Formula & Space group & System & Theory & Remark & Calculated energy band gap [eV] \\
\hline
B$_{2}$NP(11$\bar{2}$0) slab & #160 & slab thickness = 7.2 Å & DFT (PBEsol) & doubtful: the gap is so narrow that the bands may be crossed or inverted & 0.1 \\
SnGe$_{2}$Se$_{3}$(11$\bar{2}$0) slab & #156 & slab thickness = 8.0 Å & rSCAN & - & 0.9 \\
NiPO₃ & C2/m & 2D form, 1 layer & HSEsol & not the ground state; doubtful: the step to a band edge, which was taken from another method's bands, may not hold here & 3.7 \\
Hf$_{2}$ZrSeS$_{5}$ & - & freestanding sheet & HSE06@PBE & - & 1.8 \\